DFT results

We ran r2SCAN+rVV10 on the reaction O-H* + PCl3 → O-PCl2* + HCl on dried amorphous SiO2, with strained, exposed Si and 1.4 free OH per nm² (1.45 nm² cell) (remark: one patch of a glass that a learned potential made; the slab has a lower form) and found that its d$_{TS}$(H–Cl) of the bond formed in the reaction is 2.14 Å, its d$_{TS}$(P–O) of the bond formed in the reaction is 2.22 Å, its d$_{TS}$(O–H) of the bond cleaved in the reaction is 0.98 Å, its d$_{TS}$(P–Cl) of the bond cleaved in the reaction is 2.33 Å and its lower bound on ν$_{imag}$ of the transition state is 86 cm^-1. We ran r2SCAN+rVV10 on the reaction O-H* + SiCl4 → O-SiCl3* + HCl on amorphous Al$_2$O$_3$ with 7.2×10¹⁴ OH/cm² (cell footprint 1.11 nm²) (remark: one patch of a glass that a learned potential made; other bonds change too; the slab has a lower form) and found that its d$_{TS}$(H–Cl) of the bond formed in the reaction is 1.97 Å, its d$_{TS}$(Si–O) of the bond formed in the reaction is 1.69 Å, its d$_{TS}$(O–H) of the bond cleaved in the reaction is 1.01 Å, its d$_{TS}$(Si–Cl) of the bond cleaved in the reaction is 2.64 Å, its lower bound on ν$_{imag}$ of the transition state is 143 cm^-1 and its ΔE$_{ZPE}$ of the transition state with respect to the isolated reactants is 0.05 eV. When the reaction H(g) + Cl* → HCl(g) (abstraction by a radical) at a surface Si atom on Cl-covered Si(001)-2×1 (cell cross-section 2.36 nm² parallel to the surface) is calculated with r2SCAN+rVV10, the d(H–Cl) at the TS (bond formed) is 1.69 Å, the d(Si–Cl) at the TS (bond cleaved) is 2.20 Å and the lower bound on the magnitude of the imaginary frequency at the transition state is 691 cm^-1.